DFT results

| Crystal | Space group | Case | Method | Remark | Result |
|---|---|---|---|---|---|
| Fe3Co5 | P3m1 | (11-20) surface, 3.7 Å film | PET-OMat-S (machine-learned potential) | - | surface energy 2.46 J/m2 |
| cubic Laves phase TiCo2 | - | lead-for-cobalt substitution (Pb_Co), 1 in 16 | SOGGA11 | doubtful: the cell isn't fully relaxed | substitution energy 1.65 eV |
| Y3Sc3RhSi2 | P-62m | - | PET-OMAD-S (machine-learned potential) | - | elastic constant C44 50.34 GPa; Poisson's ratio (Hill average) 0.281; longitudinal speed of sound in a polycrystal 5.199 km/s; transverse speed of sound in a polycrystal 2.868 km/s; elastic Debye temperature 341.0 K |
| YIn6 | P4/nbm, #125 | - | LDA | doubtful: it includes the strain energy of another functional's geometry | formation energy -0.18 eV/atom |
| Ru2Rh3Pt2 | C2/m, #12 | - | HSE12s | - | density of states within about 0.4 eV of the Fermi level 0.856 states/eV per atom |
| Zr2Sc4CoBi2 | Amm2, #38 | - | r²SCAN | - | volume 22.2 Å³/atom |
| SrNiCu2 | R-3m | (11-20) surface, 4.1 Å film | HSE06 | - | calculated band gap 0.00 eV |
| ScV4Ru5 | P4/mmm | (110) surface, 6.4 Å film | r²SCAN | - | work function 4.51 eV |